DFT results

crystal	space group	case	method	remark	result
Si–N bond cleavage in SiF3-NHCH3 (a cluster model of SiCN) by HF2⁻ in aqueous solution	-	3 additional explicit water molecules, 1 M etchant, associative mechanism	r2SCAN-D4/SMD//B3LYP-D4	this method missed its lab check	G_rel of the reactant complex (RC) at 25 °C, with the infinitely separated reactants set to zero 23.5 kJ mol⁻¹; ΔG of the first intermediate (adduct) vs. separated reactants at 25 °C -25.7 kJ mol⁻¹; ΔG(TS2, 2 H transfers) vs. separated reactants at 25 °C -20.9 kJ mol⁻¹; Gibbs energy ΔG of the 2nd intermediate (addition complex) relative to the infinitely separated reactants at 25 °C -61.5 kJ mol⁻¹; Gibbs free energy of TS3 (Si-F bond formation) relative to the separated reactants at 25 °C -45.2 kJ mol⁻¹; Gibbs free energy of the third intermediate (adduct) relative to the separated reactants at 25 °C -116.0 kJ mol⁻¹
gas-phase protolysis of the aluminum complex Al(N(CH3)2)3 by CH3SH to give Al(N(CH3)2)2(CH3S) + HN(CH3)2	-	-	r2SCAN-D4//ωB97X-D3(BJ)	-	H(products) − H(reactants) at 298 K -18.1 kJ mol⁻¹
amorphous Ga-Zn oxide (Ga:Zn = 1:1)	-	O atom (bonded to 2 Ga and 1 Zn; 3.17 Å from the defect) (the lower in coupling of 2 such) at an O vacancy (charge +2; the missing O was bonded to 2 Ga and 1 Zn; nearest metals Ga at 1.9 Å, Zn at 2.0 Å, Ga at 2.7 Å, Ga at 3.3 Å and Zn at 3.4 Å)	DFT-r2SCAN	such values missed their lab check; a learned potential made the glass	C_Q (e²qQ/h) of ¹⁷O 5.27 MHz; electric field gradient asymmetry parameter 0.13
F2-adsorbed hydroxylated m-HfO2 (001) surface, 7.6 bridging OH groups/nm²	-	coverage 0.95 per nm², reacted: split into 2 × F (on Hf), 1 F-F bond opened	RPBE-D3//r2SCAN+rVV10	not checked against measurements; other products may be lower	adsorption energy with surface reaction, referenced to the gas-phase molecule (exothermic negative) -3.34 eV
the aqueous cleavage of the Ge-Si bond of Ge(OH)-Si at a corner of a ten-atom cage cut from silicon and capped with H, as on a (111) face, with Si elsewhere (a cluster model of SiGe) by HF	-	3 further explicit waters, etchant at 1 mol/L, direct path with no adduct	PBE0-D3(BJ)/SMD//B3LYP-D4	this method missed its lab check	G_rel of the reactant complex (RC) at 25 °C, with the infinitely separated reactants set to zero 13.6 kJ mol⁻¹; free-energy barrier from the separated reactants at 25 °C for forming Ge–F and breaking Ge–Si with 4 H transfers 154.3 kJ mol⁻¹; ΔG of the product complex vs. separated reactants (25 °C) 28.5 kJ mol⁻¹
a-InGaZnO (In:Ga:Zn = 1:4:1)	-	O atom (bonded to 1 In and 2 Ga; 2.55 Å from the defect) at an O vacancy holding one H (charge -1; as H on metal; the missing O was bonded to 3 Ga; nearest metals Ga at 1.6 Å, Ga at 1.7 Å, Ga at 2.1 Å, Ga at 3.4 Å and Ga at 3.5 Å)	LAK on r2SCAN geometries	such values missed their lab check; a learned potential made the glass; metals trap two of the electrons, and in HSE06 such forms are almost never as stable as charge +1	C_Q (e²qQ/h) of ¹⁷O 3.41 MHz
alpha-Al2O3	R-3c	Ga on Al's site next to interstitial Cu, charge 0, spin 1/2, about C3 symmetry, nucleus: O with 4 Al at 1.81 to 1.99 Å, 4.33 Å from the atom with the most spin, mean of 3 alike	DFT-HSE06	this charge is never the stable one	isotropic ¹⁷O hyperfine constant A_iso -6.92 MHz; anisotropic part b of the ¹⁷O hyperfine interaction (A∥ = a_iso + 2b) -0.71 MHz; Voronoi atomic spin population ρ 0.005 electrons; integrated s spin density inside the atomic PAW sphere 0.001 electrons; atomic p spin population ρp (PAW sphere) 0.003 electrons
beta-Ga2O3	C2/m	Li on Ga's site next to interstitial H, charge +1, spin 1, on the Ga site with 4 O at a mean 1.84 Å, about Cs symmetry, nucleus: H with 1 O at 0.97 Å, part of the defect, 3.39 Å from the atom with the most spin	DD-PBE0 on HSE06 geometries	-	A_iso(¹H) -0.25 MHz; ¹H anisotropic hyperfine constant b (A∥ = a + 2b) 1.12 MHz; Voronoi atomic spin population ρ 0.000 electrons
initially bare α-quartz SiO2(0001), closed by siloxane bridges, then modified (added HCl: 7.0 per nm²)	-	recoil ejection of H from the surface, kick along the outward normal to the H atom and not to its ligands, which has 1 H-Cl bond to the surface or its ligands and lies 0.05 Å below the highest atom, 1.44 nm² cell at 0 K	r2SCAN molecular dynamics	not checked against measurements; a weaker kick sends it skimming sideways, and might free it in the end	critical recoil energy 5.99 eV; ratio of the threshold recoil energy Tth to the fixed-atom removal energy E_rem 1.31
β-Si3N4(0001) (NH2: 6.0 nm⁻², NH: 6.0 nm⁻²)	-	band of the antisymmetric Hf-N stretch of N bonded to two C and Hf (mixed with the rock of CH3 bonded to N; one mode per cell) at the reacting site after the step N-H* + Hf(NMe2)4 → N-Hf(NMe2)3* + HNMe2, supercell cross-section 1.5 nm²	r2SCAN+rVV10	not checked against measurements; the product may have lower forms; less sure, as it couples to atoms that were held	infrared band strength per cell for out-of-plane polarisation 7.3 km/mol
a-In-Zn-O (cation ratio In:Zn = 1:1)	-	In atom (neighbours O at 2.07, 2.15, 2.22 and 2.23 Å; nearest metal Zn at 3.12 Å; 2.8 Å from the defect) with the most spin in its sphere at an O vacancy holding one H (charge 0; as H on metal; the missing O was bonded to 3 In; nearest metals In at 2.0 Å, In at 2.3 Å, Zn at 2.8 Å, In at 2.8 Å and Zn at 3.2 Å)	LAK on r2SCAN geometries	not checked against measurements; a learned potential made the glass; it may ionize in a larger cell; the isotropic part lacks core polarization; this form is never the stable one in HSE06	¹¹⁵In hyperfine tensor average (Axx + Ayy + Azz)/3 3048 MHz; ¹¹⁵In hyperfine interaction along the principal axis of weakest coupling 2975 MHz; A_mid(¹¹⁵In) (hyperfine principal value of intermediate magnitude) 2986 MHz; principal ¹¹⁵In hyperfine coupling constant of greatest magnitude 3183 MHz
the gas-phase abstraction HfI4 + GeH3 → HfI3 + GeH3I	-	-	ωB97M-V//ωB97X-D3(BJ)	-	Eckart tunneling correction factor for the highest transition state at 100 °C 1; Eckart tunneling correction factor for the highest transition state at 200 °C 1; Eckart tunneling correction factor for the highest transition state at 300 °C 1; Eckart tunneling correction factor for the highest transition state at 400 °C 1
reaction Ir(EtCp)(chd)* → Ir(chd)* + (EtCp)* on Ir(111) precovered with 5.6 CO per nm²	-	1.61 nm² cell, chd: 1,3-cyclohexadiene	rev-vdW-DF2	DFT didn't follow the whole path; the saddle is mainly another motion than the bond's breaking	Ir-C bond length in the transition state (breaking bond) 2.24 Å; rigid-slab imaginary frequency at the first-order saddle point, given as a positive number 34 cm-1; net atomic Bader charges summed over the adsorbate in the transition state 0.40 e; zero-point vibrational energy correction to the forward reaction barrier -0.06 eV
H/Ge(100)-(2×1) with H-Ge-Ge-H dimers	-	etch step (*Ge)2(*GeH)Ge• + C2F6(g) → (*Ge)2(*GeH)GeF + CF3(CF2)(g) (the dangling bond taking F from C2F6), supercell cross-section 1.28 nm²	r2SCAN+rVV10	this method missed its lab check on barriers; semilocal DFT tends to lower or remove radicals' barriers	intrinsic activation barrier (referenced to the adsorbed reactants) 1.32 eV; transition-state energy minus the sum of the isolated reactant energies 1.07 eV; reverse barrier from the adsorbed products 0.86 eV; ΔE_overall (maximum of later-state minus earlier-state energy, incl. desorption) 1.32 eV
gas-phase proton-transfer reaction SnCl2 + H2O2 → Sn(OOH)Cl + HCl	-	-	collision-limit rate theory on PBE0-D3(BJ)//ωB97X-D3(BJ)	the same calculation in ωB97M-V missed its lab check on rates; no saddle was found, and the real rate may be far lower; a second search found a slower path, over a saddle	common logarithm of an upper bound on the second-order rate coefficient in cm³ molecule⁻¹ s⁻¹ at 100 °C in the infinite-pressure limit -18.1; common logarithm of an upper bound on the second-order rate coefficient in cm³ molecule⁻¹ s⁻¹ at 200 °C in the infinite-pressure limit -16.4; common logarithm of an upper bound on the second-order rate coefficient in cm³ molecule⁻¹ s⁻¹ at 300 °C in the infinite-pressure limit -15.3; common logarithm of an upper bound on the second-order rate coefficient in cm³ molecule⁻¹ s⁻¹ at 400 °C in the infinite-pressure limit -14.4
ZnGaInO4	P2/m	Sn_Ga-W_In associate, cation-ordered structure, In site coordinated by 6 O, average distance 2.19 Å, total magnetic moment 1 μB for q = +3 and 2 μB for q = +2	DFT-r2SCAN	the same atoms are lower as another defect; the pair isn't bound at some charges	mass-weighted structural difference ΔQ = (Σ mi ΔR_i²)^½ between charge states +3 and +2 2.32 amu^½ Å; maximum atomic displacement between charge states +3 and +2 0.11 Å
Cl/Si(100)-(2×1) with Cl-Si-Si-Cl dimers	-	etch step FNO(g) → F (held as an anion, near the surface but with no covalent bond to it) + NO (near the surface, with no covalent bond to it), with none of the surface's bonds parted, where the NO is held as a cation (the first reaction of FNO near the Si-Si back bond of (*Si)2(*SiCl)SiCl), supercell cross-section 1.18 nm²	r2SCAN+rVV10	not checked against measurements	pre-reaction adsorption energy (negative = favorable) -0.21 eV; reaction energy from separated reactants to product -0.26 eV
Al3Ni2	P-3m1	La_Al, most stable of the symmetry-inequivalent sites, chemical-potential limits from the pure elements or the onset of spontaneous vacancies, other compounds neglected	DFT-r2SCAN	not checked against measurements	defect formation energy of dissolved La, Ni-rich chemical potentials, bulk La reference 1.66 eV; defect formation energy of dissolved La, Al-rich chemical potentials, bulk La reference 2.73 eV
cleavage of the Si-H bond in SiH2(OH)-H by aqueous F⁻	-	3 additional explicit water molecules, 1 M etchant, associative mechanism	PBE0-D3(BJ)/SMD//B3LYP-D4	this method missed its lab check; no saddle was found, so a constrained structure stands in for it; in ωB97M-V/SMD it lies below a neighboring minimum, so is no barrier from that side	ΔG‡(TS2) with respect to the separated reactants for Si–H bond scission at 25 °C 75.6 kJ mol⁻¹
V_Ge near the pseudomorphic Ge/Si(001) interface	-	Δz = 3.6 Å into Ge from interface 1, site with coordination 4 (all Ge)	TASK	one site in one model; shallow levels aren't counted	most stable defect charge state with the Fermi energy at the top of the germanium valence band -1 e; equilibrium defect charge for the Fermi level at EC of Ge -2 e
a-Ga-Zn-O (cation ratio Ga:Zn = 1:5)	-	O atom (bonded to 5 Zn; 3.92 Å from the defect) at interstitial H (charge -1; as H on metal; nearest metals Zn at 1.8 Å, Zn at 1.8 Å, Zn at 2.6 Å, Zn at 2.8 Å and Zn at 2.8 Å)	HSE06 on r2SCAN geometries	such values missed their lab check; a learned potential made the glass; usually not the lowest form at this charge	C_Q (e²qQ/h) of ¹⁷O 2.80 MHz
interstitial F in the subsurface of Si-terminated PtSi(011)	-	axes b < a < c, 1.3 F atoms/nm², most stable site 2.37 to 4.73 Å deep	rev-vdW-DF2	this method missed its lab check on pure metals	ΔE_abs = E(host + F) + ½ E(H2, gas) − E(host) − E(HF, gas) 2.12 eV; energy relative to adsorbed F 3.92 eV
wurtzite ZnS with Ca on 4.17% of the cation sites	-	stress-free, one quasi-random Zn46Ca2S48 cell, uniform polarization reversal through the layered hexagonal structure	r2SCAN+rVV10	this method missed its lab check; real films switch at far lower fields	intrinsic coercive field for forward switching, from the steepest slope of the energy path 30.6 MV/cm; homogeneous-switching coercive field from the path's steepest slope, backward 30.5 MV/cm
otherwise bare β2(2×4)-reconstructed InAs(001) surface	-	reaction AsH3(g) + CH3* → AsH2* + CH4(g) (exchange with a surface group; the molecule's H atom bonds to the surface group's C atom, and the rest of the molecule stays on the surface) at a surface In atom at the trench's edge, neighbouring As site occupied by H, cell area 2.96 nm²	transition-state theory on RPBE//r2SCAN+rVV10	not checked against measurements	base-10 logarithm of the per-site rate (s⁻¹, per free site) of barrier crossing from the gas at 1 Torr and 400 °C -7.0; base-10 logarithm of the per-site rate (s⁻¹, per free site) of barrier crossing from the gas at 1 Torr and 550 °C -5.3; base-10 logarithm of the per-site rate (s⁻¹, per free site) of barrier crossing from the gas at 1 Torr and 700 °C -4.1